First-principles data

| Formula | Symmetry | System | Functional | Remark | Result |
|---|---|---|---|---|---|
| SiMe3(OH) adsorbed on Si(111), with one H on each top Si atom | - | coverage 0.87 per nm², intact | RPBE-D3//r2SCAN+rVV10 | not checked against measurements | E_ads (negative for stable adsorption) -0.30 eV |
| isolated neutral V–Lu atom pair | - | positive sign corresponds to δ+ on Lu, lowest electronic state obtained | scalar-relativistic r2SCAN | - | dipole moment at a separation of 2.2 Å 0.14 D |
| h-BN-like AlN with 27.1% Sc substitution on the cation sublattice, layers constrained to be planar | - | on a wurtzite-phase (0001) template at 0% epitaxial strain, single quasirandom Al₃₅Sc₁₃N₄₈ supercell | HSE06 on r2SCAN+rVV10 geometries | not checked against measurements | valence-band edge referenced to that of the wurtzite film, with anion-site alignment 1.52 eV; anion-aligned CBM shift from the wurtzite film -0.51 eV |
| the gas-phase ligand exchange Zn(C2H5)2 + Si2H6 → ZnH(C2H5) + CH3CH2SiH2SiH3 | - | - | transition-state theory with Eckart tunneling on r2SCAN-D4//ωB97X-D3(BJ) | not checked against measurements | common logarithm of the high-pressure limiting rate coefficient in cm³ molecule⁻¹ s⁻¹ at 100 °C -30.9; common logarithm of the high-pressure limiting rate coefficient in cm³ molecule⁻¹ s⁻¹ at 200 °C -27.6; common logarithm of the high-pressure limiting rate coefficient in cm³ molecule⁻¹ s⁻¹ at 300 °C -25.4; common logarithm of the high-pressure limiting rate coefficient in cm³ molecule⁻¹ s⁻¹ at 400 °C -23.8 |
| Hf(NH)F3 adsorbed on Hf/N-terminated HfN(100) | - | - | RPBE//rev-vdW-DF2 | the same calculation in rev-vdW-DF2 missed its lab check | formation energy referenced to solid Hf and gas-phase HF, NH₃ and H₂ -7.48 eV |
| noncrystalline SiO₂ with a surface Si-CH₃ concentration of 4.1 per nm² | - | reaction SiMe3(NMe2) → SiMe3* + NMe2* (opening one of the surface's Si-O bonds; SiMe3(NMe2) = (dimethylamino)trimethylsilane), in-plane cell area 1.45 nm² | r2SCAN+rVV10 | an unconfirmed saddle; one patch of a glass that a learned potential made; the slab may have a lower form | q_Bader of the reacting O atom at the transition state -1.69 e; q_Bader of the reacting N atom at the transition state -1.47 e |
| 4H-SiC | P63mc | vacancy of C next to a vacancy of Si, 4H polytype, charge -1, spin 1/2, on the quasi-cubic site of C and the quasi-cubic site of Si, about Cs symmetry, nucleus: C with 3 Si at 1.78 to 1.81 Å, 3.31 Å from the atom with the most spin, mean of 2 alike | r2SCAN on HSE06 geometries | - | Voronoi spin population of the atom 0.101 electrons |
| C49-TiSi₂(021) slab (bulk axes a < c < b) with a layer of N adatoms on its Si-terminated surface | - | slab cell with a surface area of 1.36 nm² | RPBE//rev-vdW-DF2 | not checked against measurements; the surface itself rearranges; at best metastable in rev-vdW-DF2; may be far too high, as forms that rebuild the surface were set aside | adlayer formation energy per adsorbate at 16.2/nm², with gas-phase N₂ as the reference state -0.42 eV |
| Nb4O5 | P42/nmc | - | RPBE//rev-vdW-DF2 | not checked against measurements; open d shells are described poorly without a U | heat of formation at 298 K from solid niobium and O₂ gas at 1 bar, with harmonic phonons -1.962 eV per atom |
| gas-phase reaction AlH2(NiPr2) → AlH2 + NiPr2 | - | - | PBE0-D3(BJ) | - | Al-N bond length to the leaving ligand in the reactant 1.776 Å; total Wiberg-Mayer bond order to the dissociating ligand 1.00; relaxed bond stiffness (inverse compliance) of the bond being cleaved 378 N/m; Bader charge of the leaving ligand in the reactant -0.78 e; electronic dissociation energy to unrelaxed fragments 400 kJ mol⁻¹ |
| the reaction IrI2* → IrI* + I* on Al/Ir-terminated IrAl(110) | - | - | rev-vdW-DF2 | this method puts whole depositions too far uphill | reaction energy E_rxn, non-interacting separate adsorbates 0.45 eV |
| amorphous In-Ga-Zn-O (In:Ga:Zn = 10:1:1) | - | O atom (bonded to 4 In; 2.75 Å from the defect) at interstitial H (charge -1; as a hydroxyl; nearest metals Ga at 2.4 Å, In at 2.8 Å, In at 3.0 Å, In at 3.1 Å and In at 3.1 Å) | HSE06 on r2SCAN geometries | such values missed their lab check; a learned potential made the glass; metals trap two of the electrons, and in HSE06 such forms are almost never as stable as charge +1; includes a lasting rearrangement of the glass; the sign means little, as η is near 1 | ¹⁷O QCC (C_Q) -2.18 MHz |